DFT results

crystal & space group & theory & heat of formation [eV/atom] \\
\hline
orthorhombic Ge$_3$Si$_5$W$_4$ & Amm2, No. 38 & PET-OMat-S (machine-learned potential) & -0.15 \\